First-principles data

When GaZnTaSi (I-4m2) is calculated with hybrid DFT (HSE06), the B0 is 148 GPa.